Calculated properties

At the DFT-PBEsol level, Cd2SSe (No. 115) shows a mean electron effective mass of 0.08 m_e. According to DFT-PBEsol, FePd (R-3m) (-1% biaxial strain in the (0001) plane) has a volume of 13.2 Å³/atom.